DFT results

amorphous InGaZnO4 of low density (5.53 g/cm³), O atom (bonded to 1 In, 1 Ga and 1 Zn; 3.41 Å from the defect) at an O vacancy (charge 0; the missing O was bonded to 1 In, 1 Ga and 2 Zn; nearest metals In at 1.9 Å, Zn at 2.0 Å, Zn at 2.2 Å, Ga at 2.3 Å and Zn at 3.6 Å); r²SCAN (remark: such values missed their lab check; a learned potential made the glass); electric quadrupole coupling constant C_Q of the O-17 nucleus: 5.52 MHz; EFG tensor asymmetry: 0.30